Calculated properties

Q: What does rev-vdW-DF2//r²SCAN+rVV10 give for the reaction O-H* + Cu(hfac)(vtms) → O-Cu(vtms)* + Hhfac (first ligand exchange; vtms = vinyltrimethylsilane) on hydroxylated monoclinic HfO2(-111), with 2.3 terminal OH and 2.3 bridging OH per nm² (1.31 nm² cell) (remark: r2SCAN+rVV10 missed its lab check on barriers; a higher saddle may lie on the way; a lower path may exist; other bonds change too)?
A: The surface reaction barrier from the adsorbed reactant, E_act is 1.77 eV.

Q: What does harmonic transition-state theory on RPBE//rev-vdW-DF2 give for SiH2I2* dissociation to SiH2I* + I* on the (112) face of Si-terminated tetragonal WSi2 carrying 4.8 CH3 per nm² (in-plane cell area 1.24 nm²) (remark: the barrier may be too high, as the path starts above the reactants' lowest state; the surface itself rearranges; the layer rearranges into a higher form than its reference, and a lower one may exist)?
A: The decadic logarithm of the reactive sticking coefficient at 300 °C in the absence of blocking by the layer is -26.2.

Task: estimate the DD-r²SCAN result for arsenic incorporated on the gallium sublattice in gallium(III) phosphide (GaP) (total magnetic moment 0 μB for q = +2 and 1 μB for q = +1) (remark: the same atoms are lower as another defect; such values missed their lab check).
Answer: Eem for electron capture at q = +2 (vertical, if radiative) 1.36 eV, vertical optical ionization energy, electron to the conduction band, initial charge state +1 1.85 eV, vertical emission energy for recombination of a valence band hole with the defect in charge state +1 0.51 eV and vertical photoionization energy for hole emission from charge state +2 0.99 eV

Task: estimate the r²SCAN result for cleavage on the (0001) plane of TiB2 (P6/mmm) (AlB2-type structure, cut between atomic planes 1.61 Å apart, with Ti outermost on one side and B on the other) (remark: r2SCAN probably overstates the clean faces' magnetism).
Answer: traction at a rigid opening displacement of 0.15 Å 26.3 GPa, traction at a rigid opening displacement of 0.3 Å 42.0 GPa, traction at a rigid opening displacement of 0.45 Å 50.3 GPa, traction at a rigid opening displacement of 0.6 Å 53.4 GPa, traction at a rigid opening displacement of 0.66 Å 53.7 GPa and traction at a rigid opening displacement of 0.8 Å 52.7 GPa

Task: estimate the RPBE on rescaled PBEsol geometries result for a (243) slab of titanium mononitride (TiN) (Fm-3m) (N-ended (111) vicinal, unreconstructed, ground-state edge termination (PBEsol, chemical potentials halfway between the elemental limits), lowest-coordinated N with CN = 3, 1 N atom missing per step period relative to bulk plus terraces) (remark: not checked against measurements; a single point with large forces left, so relaxing it would change the energy).
Answer: specific surface energy (chemical potentials midway between the pure elements' limits) 2.34 J/m^2

Q: What does G0W0@ωB97X-D3(BJ)//ωB97X-D3(BJ) give for gaseous LaCl2(NEt2) (name: dichloro(diethylamido)lanthanum) (remark: not checked against measurements)?
A: The EB of occupied level 19 (numbered from the HOMO, degenerate levels grouped) is 23.1 eV, the EB of occupied level 20 (numbered from the HOMO, degenerate levels grouped) is 24.7 eV, the EB of occupied level 21 (numbered from the HOMO, degenerate levels grouped) is 25.8 eV, the EB of occupied level 22 (numbered from the HOMO, degenerate levels grouped) is 26.3 eV, the EB of occupied level 23 (numbered from the HOMO, degenerate levels grouped) is 26.6 eV and the EB of occupied level 24 (numbered from the HOMO, degenerate levels grouped) is 27.9 eV.

Q: What does LAK on r²SCAN geometries give for an In atom (bonded to 6 O; 3.59 Å from the defect) at interstitial H (charge -1; as a hydroxyl; nearest metals Ga at 2.5 Å, Zn at 2.7 Å, In at 2.7 Å, Ga at 3.0 Å and In at 3.0 Å) in amorphous phase of In-Ga-Zn-O with 1:4:1 cation stoichiometry (remark: such values missed their lab check, which had only other elements; a learned potential made the glass; it may ionize in a larger cell; metals trap two of the electrons, and in HSE06 such forms are almost never as stable as charge +1; includes a lasting rearrangement of the glass)?
A: The QCC C_Q for In-115 is 262 MHz.

Q: What does ωB97X-D3(BJ) give for the gas-phase protolysis Ti(OH)3I + H2O → Ti(OH)4 + HI?
A: The internuclear separation of the reacting Ti–I bond in the first reactant is 2.58 Å, the Mayer bond order (MBO) of the reactive Ti–I bond in the first reactant is 1.02, the q_Hirshfeld(Ti) in the first reactant is 0.58 e, the r(H-O) for the reacting bond of reactant 2 is 0.96 Å and the Mayer's bond order for the reacting hydrogen-oxygen bond in the second-listed reactant is 1.00.